formula; space group; case; functional; remark; result
amorphous phase of GeS2; -; reaction S-S + H2O → S-OH + H-S of one molecule with one S-S bond, lowest found in a search over such bonds; r²SCAN on r²SCAN+rVV10 geometries; "barely checked against measurements; a learned potential made the glass; probably about 0.2 eV too low, to judge by coupled cluster on molecules"; ΔE‡ (relative to the separated gas molecule and glass) 1.85 eV
oxidative addition CoCl2(g) + Si2H6(g) → Co(SiH3)2Cl2(g); -; -; PBE0-D3(BJ)//ωB97X-D3(BJ); "the same calculation in ωB97M-V missed its lab check on transition metals' reaction enthalpies; a species has a lower, rearranged form; the bond is only partly broken in the product; a species is a high-lying doublet, not what would really form"; ΔHr(T = 298 K) 50.2 kJ mol⁻¹
α-cristobalite SiO2(101) with 4.9 single silanols per nm²; -; "reaction Si-O-H* + SiCl4 → Si-O-SiCl3* + HCl (next cycle's ligand exchange; following O-H* + SiCl4 → O-SiCl3* + HCl and then O-SiCl3* + H2O → O-SiCl2(OH)* + HCl and then O-SiCl2(OH)* + H2O → O-SiCl(OH)2* + HCl and then O-SiCl(OH)2* + H2O → O-Si(OH)3* + HCl; the grafted Si is bonded to one O of the surface), 1.63 nm² cell"; RPBE//r²SCAN+rVV10; "r2SCAN+rVV10 missed its lab check on barriers; a higher saddle may lie on the way"; "Ea (from the adsorbed state) 1.00 eV; energy of the activated complex with the isolated reactants taken as zero 1.28 eV; reverse activation energy relative to the adsorbed products 1.16 eV; largest energy rise from any state to any later state along the reaction coordinate, including product desorption 1.28 eV"
a regular Hf-O bond near the interface of orthorhombic Hf0.5Zr0.5O2(100) on amorphous SiO2; -; 0.2 Å into the orthorhombic Hf0.5Zr0.5O2 from interface 1, total charge 0, reaction: among the atoms of Hf-O + HF, a step that breaks Zr-O, Hf-O, Hf-O, Hf-O, Si-O and F-H and forms Zr-O, Hf-O, Hf-O, Si-F and O-H; r²SCAN+rVV10; "one path at one site in one model; a more direct path may be much lower; an end point may not be fully relaxed; not checked against measurements"; forward energy barrier 1.49 eV
w-aluminum nitride; -; complex of a substitutional C impurity at the N site and a substitutional Ca impurity at the Al site, charge +1, spin 1/2, about Cs symmetry, nucleus: Ca with 3 N at 2.17 to 2.23 Å and 1 C at 2.31 Å, part of the defect, 2.23 Å from the atom with the most spin; DD-PBE0 on HSE06 geometries; "this charge is never the stable one; rough, as it's sensitive to the k-mesh; the isotropic part lacks core polarization"; "⁴³Ca Fermi-contact hyperfine constant -15.3 MHz; anisotropic ⁴³Ca hyperfine constant b (A∥ = a + 2b) -7.04 MHz"
Te-substituted AlAs (F-43m, As-site dopant fraction 6.25%, dopant concentration 1.4×10²¹ cm⁻³); -; periodic array of neutral dopants, at the undoped r2SCAN lattice, no spin-orbit coupling; TASK on r²SCAN geometries; not checked against measurements; EF − E_CBM of the pure host at equal electron concentration with a homogeneous compensating background charge 0.542 eV
Sn-substituted BP (F-43m, B-site dopant fraction 3.12%, dopant concentration 1.3×10²¹ cm⁻³); -; periodic array of neutral dopants, at the undoped r2SCAN lattice, no spin-orbit coupling; HSE06 on r²SCAN geometries; this method missed its lab check; "theoretical electron-induced band gap change in the pristine host (jellium model, equal carrier density) -0.033 eV; m*_opt (undoped host + jellium, same electron concentration) 0.407 mₑ; unscreened plasma energy ħω_p of the undoped host at the same electron density in jellium 2.13 eV"
cubic nickel; Fm-3m; [011]-oriented step edge on the (100) face, unreconstructed, one layer high, from the vicinal (7 -1 1) surface with terraces 8.6 Å wide; RPBE on rescaled PBEsol geometries; such dipoles came out smaller than the few measured ones; step dipole moment per repeat unit (positive when it reduces the work function) 0.070 D
the aqueous oxidation of the Ge-H bond of GeH3-H by H2O2 with HF; -; 3 further explicit waters, etchant at 1 mol/L, its parts already together, one-step oxidation; ωB97M-V/C-PCM//B3LYP-D4; "this method missed its lab check; probably too high, as this functional overestimates saddles with a long O-O bond"; ΔG‡ relative to separated reactants (Ge-O and H-O forming, Ge-H and O-O breaking, 25 °C) 162.1 kJ mol⁻¹
amorphous 1:4:1 indium-gallium-zinc oxide; -; "O atom (bonded to 1 In, 2 Ga and 1 Zn; 3.71 Å from the defect) at an O vacancy (charge 0; the missing O was bonded to 2 Ga and 1 Zn; nearest metals Ga at 1.6 Å, Zn at 1.7 Å, Ga at 2.2 Å, Ga at 2.6 Å and In at 3.3 Å)"; HSE06 on r²SCAN geometries; "such values missed their lab check; a learned potential made the glass; the sign means little, as η is near 1"; C_Q(¹⁷O) 1.70 MHz
monoclinic hafnium oxide; -; complex of a substitutional S impurity at the O site and a substitutional S impurity at the O site, charge -1, spin 1/2, on the O site with 3 Hf at a mean 2.08 Å and the O site with 3 Hf at a mean 2.08 Å, about C1 symmetry, nucleus: Hf with 7 O at 2.04 to 2.20 Å, 4.02 Å from the atom with the most spin; DD-PBE0 on HSE06 geometries; "hardly checked against measurements for such a metal; the orbital term is left out, and may be large; the isotropic part lacks core polarization"; "isotropic hyperfine coupling constant of ¹⁷⁷Hf 33.6 MHz; axial part (A∥ − A_iso)/2 of the ¹⁷⁷Hf hyperfine tensor -0.85 MHz"
H adatom on Mo(321) precovered with 7.2 CH3 per nm²; -; 1.11 nm² cell; optB88-vdW//rev-vdW-DF2; "the same calculation in rev-vdW-DF2 missed its lab check on clean surfaces; the search may have missed a lower arrangement of the layer"; "formation energy referenced to gas-phase H2 -0.70 eV; E_ads − E_ads(clean surface), positive if weaker 0.05 eV"
zinc-blende aluminum arsenide; -; complex of a substitutional Be impurity at the Al site and interstitial H, charge 0, C3v symmetry, local vibrational mode: the 4th highest of 5, 2-fold degenerate, in a phonon gap; r2SCAN; its lab check passed, but had no case like this; "vibrational frequency in the harmonic approximation 320 cm⁻¹; ω_harm (defect H → D) 260 cm⁻¹"
sphalerite zinc selenide; -; complex of a substitutional Li impurity at the Zn site and a Zn monovacancy, charge -1, Cs symmetry, local vibrational mode: the highest of 2; HSE06 at r²SCAN's lattice; -; harmonic wavenumber for a supercell of 64 lattice sites with single-k-point sampling 409 cm⁻¹
adsorbate-free monoclinic ZrO2(-111); -; "band of the Mo-O stretch of O bonded to Mo and Zr (the higher in wavenumber of 2 such; one mode per cell) at the reacting site after the step MoO2Cl2 → MoO2Cl* + Cl*, 1.3 nm² cell"; PBEsol; the product may have lower forms; average interatomic distance in the bonds that stretch 1.727 angstrom
tetragonal copper dialuminide; I4/mcm; freestanding 1.12-nm-thick (101)-oriented thin film, 18 atomic layers, both faces Al-terminated and cut 0.34 Å above the next Cu layer, with 4.3 O atoms/nm² adsorbed in an ordered layer on the top face, 300 K, current along [1-1-1], by projection on atomic spheres; r2SCAN; -; "ballistic conductance projected onto the O adsorbate, normalized to the total 3.2 %; ballistic conductance projected onto layer 1 from the top (Al), normalised to the total 2.4 %; ballistic conductance projected onto layer 2 from the top (Cu), normalised to the total 8.2 %; ballistic conductance projected onto layer 3 from the top (Al), normalised to the total 3.0 %; ballistic conductance projected onto layer 4 from the top (Al), normalised to the total 3.4 %; ballistic conductance projected onto layer 5 from the top (Cu), normalised to the total 8.9 %"
diamond cubic silicon; Fd-3m; interstitial Ta, charge +2, 3 unpaired electrons, no free-carrier scattering, 1e20 defects/cm³; PBEsol (partly with r²SCAN force constants) + T-matrix and Boltzmann transport; "the same calculation in r2SCAN missed its lab check on dopants that give free carriers; leaves out scattering by the defect's spin or reorientation"; "phonon thermal conductivity at 200 K 54.5 W m-1 K-1; phonon thermal conductivity at 400 K 33.8 W m-1 K-1; phonon thermal conductivity at 600 K 25.4 W m-1 K-1"
4H-SiC; P63mc; B on C's site next to vanadium (V, which isn't a vacancy) on Si's site, in its lowest form at each charge; r2SCAN; not checked against measurements; "(0/1-) defect level above the top of the valence band 1.90 eV; pressure coefficient of ε(0/-1) − EV 13 meV/GPa; pressure coefficient of EC − ε(0/-1) -11 meV/GPa"
bare TiN(100) surface; -; ordered monolayer of the thiol C6H5F9S (R-SH → RS* + ½ H2, R = 1H,1H,2H,2H-perfluorohexyl), 3.2 molecules per nm², 2 per cell; rev-vdW-DF2; "this kind of calculation missed its lab check; such tilts were far too large"; average cant angle of the tails, measured from the surface normal 45.5 °
Si3N4 on polar-face GaN; -; "Ga atom (bonded to 4 N at 1.84 to 2.03 Å; 1.8 Å from the defect's centre; 1.3 Å into the GaN from the interface at the N face (000-1) of GaN) at an N dangling bond (backed by three Ga) (charge -1; 0.8 Å into the GaN from the interface at the N face (000-1) of GaN) in a stack"; r²SCAN ΔSCF on HSE06 geometries; "atoms' shifts narrowly missed their lab check; one small model of the interface"; Ga 2p core-level shift (CLS) referenced to the same atom in the defect-free cell -0.99 eV
the reaction HCOOH* → HCOO* + H* on Rh(111) precovered with 1.3 hfac per nm²; -; 1.57 nm² cell, hfac: hexafluoroacetylacetonate; optB88-vdW//rev-vdW-DF2; not checked against measurements; energy change of the surface reaction, each species adsorbed on its own -0.55 eV
wurtzite AlN co-doped with Be (12.5% of cation sites) and Ge (12.5% of cation sites); -; stress-free, one quasi-random Al36Be6Ge6N48 cell, uniform polarization reversal through the layered hexagonal structure; LDA; not checked against measurements; "polarisation switching barrier 259.8 meV per formula unit; energy of the switched state referenced to the as-built state, dopants staying on the same sites -0.2 meV per formula unit; Psp (half the switching charge along c) 140.0 μC/cm2"
aqueous conversion of [Ni(CH2N5)2(OH)(H2O)3]⁻ (octahedral, triplet, ligand bound by 2 ring N) to [Ni(CH2N5)2(OH)(H2O)2]⁻ (square pyramidal, triplet, ligand bound by 2 ring N); -; "balanced by liquid water; ligand, in any protonation state: 5-aminotetrazolate"; LC-ωPBE-D3(BJ)/SMD//B3LYP-D4 with no outer waters; "not checked against measurements; a species may have a lower form"; standard Gibbs free energy change at 25 °C -5.4 kJ mol⁻¹
cubic ordered AlSb0.125As0.875; F-43m; substitutional B impurity at the Sb site, an ordered alloy; HSE06; may be too deep; "(0/1-) defect level above the top of the valence band 0.13 eV; (0/1-) defect level below the bottom of the conduction band 1.53 eV; (1-/2-) defect level above the top of the valence band 0.60 eV; (1-/2-) defect level below the bottom of the conduction band 1.06 eV"